crystal, case, functional, remark, result
B-doped wurtzite Al0.67Sc0.33N with B on 12.5% of cation sites, "zero external stress, random alloy modelled by one Al26Sc16B6N48 SQS", HSE06 hybrid DFT, -, static permittivity perpendicular to c (at fixed strain) 10.27; static permittivity along c (at fixed strain) 16.21
180° ferroelectric domain wall lying in the (10-10) plane of wurtzite Al0.574Mg0.213Zr0.213N, "zigzag inversion domain boundary (IDB*), single random configuration of 216 sites", r2SCAN on r2SCAN+rVV10 geometries, not checked against measurements, wall energy 172 mJ/m²
a-Al2O3 with a surface OH coverage of 7.2 per nm², "MoO2Cl2 adsorbed on a full inhibitor layer of dichlorodimethylsilane (bound by SiMe2Cl2 + H* → SiC2H6Cl* + HCl; 3.6 per nm²), less one molecule per cell,, at a gas pressure of 10 Pa, in a 1.11 nm² simulation cell", transition-state theory on ωB97M-V//r2SCAN+rVV10, not checked against measurements; one patch of a glass that a learned potential made; the slab has a lower form; with estimated vibrations, "log10 of the equilibrium fractional coverage by the intact molecule, ignoring reactions (400 °C) -8.2"
β phase of the clean GaAs(001)-c(4×4) surface, "reaction PH3(g) → PH2* + H* (dissociative adsorption) at the two atoms of one dimer (bare As and bare As), site: central dimer of a block, cell area: 1.28 nm²", transition-state theory on RPBE//r2SCAN+rVV10, r2SCAN+rVV10 missed its lab check on barriers, "log10 of the rate of crossing the barrier in s⁻¹ (from the gas at 1 Torr, per free site, 400 °C) -12.5; log10 of the rate of crossing the barrier in s⁻¹ (from the gas at 1 Torr, per free site, 550 °C) -9.6; log10 of the rate of crossing the barrier in s⁻¹ (from the gas at 1 Torr, per free site, 700 °C) -7.6"